First-principles data

Calculations on TaTi3Si8 in C222 with SCAN (remark: doubtful: it includes the strain energy of another functional's geometry) yield an energy of mixing from TiSi2 and TaSi2 in the Fddd structure of -16.72 meV/atom.